Calculated properties

compound & method & remark & electron barrier from the first layer into the second layer [eV] \\
\hline
Sr0.5Pb0.5HfO3/BaTiO3 on Sr0.5Pb0.5HfO3(001) & a dielectric-dependent hybrid with spin–orbit coupling & this method failed a lab check: barrier for electrons & -1.545 \\